formula	symmetry	method	atomic volume [Å³ per atom]
ordered Si0.5Ge0.5	#194	DFT-PBE	18.3